monoclinic HfO2 (space group P21/c), C on O's site next to a vacancy of O, on the O site with 4 Hf neighbours at a mean 2.20 Å and the O site with 3 Hf neighbours at a mean 2.08 Å, net spin 1 μB at charge +1 and 0 μB at charge 0 | HISS (remark: one charge is never the lowest (negative U); such barriers missed their lab check, and real ones can be far lower) | classical electron-capture energy barrier from the crossing of the configuration-coordinate curves, initial charge +1: 1.41 eV | Eb (Marcus), electron capture, q = +1: 1.41 eV
diamond cubic Si, C_Si–Pt_Si, M_tot = 0 μ_B at q = 0, M_tot = 1 μ_B at q = -1 | r²SCAN (remark: from an extrapolated curve; such barriers missed their lab check, and real ones can be far lower) | classical hole capture barrier at charge -1 from the configuration coordinate diagram: 1.29 eV